an isolated pair of neutral V and Co atoms, lowest electronic state found, relative to the separate atoms by scalar-relativistic LDA (remark: not checked against measurements) => E_int at R = 1.8 Å -4.533 eV
the gas-phase dissociative electron attachment e⁻ + GaBr → Ga + Br⁻ by r²SCAN-D4//ωB97X-D3(BJ) (remark: not checked against measurements) => 0 K thermochemical threshold energy 0.92 eV
CH3CHCHC* on Si-terminated HfSi(210) (cell axes b < c < a) by rev-vdW-DF2 (remark: this method missed its lab check) => formation energy relative to CH4(g) and H2(g) 3.33 eV
Ge dangling bond with two Ge back bonds and one O back bond near the Ge(001)/SiO2 interface after H addition, 0.6 Å into the Ge from interface 1 by hybrid DFT (HSE06) (remark: one site in one model; a lower structure may be missing; not checked against measurements) => binding energy (positive = bound) relative to interstitial H located 7.0 Å into the Ge, with the Fermi level at the Ge valence band maximum 1.97 eV, BE vs. interstitial H at depth 7.0 Å in Ge (EF at Ge midgap, positive = bound) 2.14 eV, binding energy EB in the n-type limit (EF at the Ge CBM, reference: H interstitial 7.0 Å into the Ge, positive means bound) 1.51 eV
copper (Cu) (space group No. 225), W_Cu + C_i defect complex, 108-site supercell, 1.90 Å apart, sharing 4 host neighbours, C beside 5 Cu by DFT (r2SCAN) => change in total relaxation volume on association of the two defects 0.8 Å^3, maximum displacement d_max of the host atoms 0.17 Å, W Bader charge 0.82 e, shortest tungsten-copper distance 2.55 Å, off-center displacement of W 0.11 Å, C Bader charge -1.09 e
amorphous InGaZnO4 (cooled at 270 K/ps), O atom (bonded to 2 In and 1 Ga at 1.87 to 2.20 Å), defect-free, quenched sample 2 by DFT (r2SCAN) (remark: such values missed their lab check; a learned potential made the glass) => ¹⁷O NMR quadrupolar coupling parameter C_Q 6.02 MHz, ηQ 0.39
Zr-doped Σ11 (332)[1-10] symmetric tilt grain boundary in bcc Mo, substituting for Mo 2.5 Å from the boundary plane, one solute atom per 0.93 nm² by DFT (r2SCAN) (remark: this method missed its lab check) => energy of the segregated solute minus that of the solute on a substitutional site in bulk Mo -0.46 eV
clean Si-terminated TiSi(100) surface (FeB-type structure), cut with its top layer 0.57 Å above the next (Si) layer, primitive surface cell by LAK + Boltzmann transport (remark: the same calculation in r2SCAN missed its lab check on pure metals) => surface diffuseness 1 − p (0 = fully specular) 0.320, one surface's contribution to (ρ − ρ0)d in a thick film, averaged over all current directions 18.43 μΩ cm nm, one surface's contribution to (ρ − ρ0)d in a thick film with current along [010] 20.36 μΩ cm nm, one surface's contribution to (ρ − ρ0)d in a thick film with current along [001] 16.50 μΩ cm nm, diffuse scattering fraction 1 - p before relaxation (0 for specular scattering) 0.302, slope of film resistivity versus inverse thickness per surface, thick-film limit, if surface scattering were fully diffuse 57.61 μΩ cm nm